First-principles data

Calculations on a substitutional Be dopant in cubic diamond (C) (charge 0, spin 1, about Cs symmetry, nucleus: C with 4 C at 1.54 Å, 4.45 Å from the atom with the most spin, mean of 2 alike) with HSE yield a principal ¹³C hyperfine value (smallest in size) of 2.76 MHz, a principal ¹³C hyperfine value (middle in size) of 2.88 MHz, a principal ¹³C hyperfine value (largest in size) of 7.11 MHz and a core-polarization part of the isotropic ¹³C hyperfine coupling of -1.40 MHz.
With HSE, we obtain for a Be–Sc defect pair (Be_Si–Sc_Si) in 4H-SiC (4H polytype, charge -2, spin 1/2, on the hexagonal site of Si and the quasi-cubic site of Si, about Cs symmetry, nucleus: C with 3 Si at 1.84 Å and 1 Be at 1.87 Å, 2.93 Å from the atom with the most spin, mean of 2 alike) a principal ¹³C hyperfine value (smallest in size) of 10.7 MHz, a principal ¹³C hyperfine value (middle in size) of 10.8 MHz, a principal ¹³C hyperfine value (largest in size) of 21.6 MHz and a core-polarization part of the isotropic ¹³C hyperfine coupling of -3.52 MHz.
Calculations on a C–C defect pair (C_O–C_O) in monoclinic ZrO2 (P21/c) (charge -1, spin 1/2, on the O site with 4 Zr at a mean 2.21 Å and the O site with 3 Zr at a mean 2.09 Å, about C1 symmetry, nucleus: C with 1 C at 1.44 Å and 4 Zr at 2.14 to 2.41 Å, part of the defect, 1.44 Å from the atom with the most spin) with HSE (remark: this charge is never the stable one) yield a principal ¹³C hyperfine value (smallest in size) of -19.9 MHz, a principal ¹³C hyperfine value (middle in size) of -21.2 MHz, a principal ¹³C hyperfine value (largest in size) of 25.0 MHz and a core-polarization part of the isotropic ¹³C hyperfine coupling of -16.1 MHz.